Calculated properties

1. In3Ga2Al2Sb7 [R3m]: GGA-PBEsol elastic constant C44 22.19 GPa, VRH Poisson's ratio 0.281, empirically estimated Vickers hardness 3.667 GPa, v_L (polycrystal) 3.893 km s⁻¹, polycrystalline transverse sound velocity 2.147 km s⁻¹, θ_D from the mean sound velocity 226.0 K